Y₃IrZn₂ in P4/mmm by DFT-PBEsol → average volume per atom 21.0 A^3/atom
YTiCl₆ in Fm-3m by DFT (LDA) → average volume per atom 29.7 A^3/atom
InAl₃P₄ in Amm2, biaxial ε∥ = -2%, (100) plane by DFT-PBEsol → average volume per atom 21.0 A^3/atom
PbSnS2 in Amm2, +0.5% biaxial strain in the (001) plane by rVV10 → average volume per atom 26.3 A^3/atom